Calculated properties

At the PBE level, PtCo2Ni [No. 123] shows a magnetization M of 1.16 μ_B/atom.
At the BLYP level, Co3Al [No. 71] shows a magnetization M of 1.07 μ_B/atom.
At the r²SCAN level, MnNi2Sn3O9 [C2/c] shows a magnetization M of 0.00 μ_B/atom.
At the PBEsol level, La2NiO4 [No. 69] (+6.75% shear strain between [001] and [110]) shows a magnetization M of 0.00 μ_B/atom.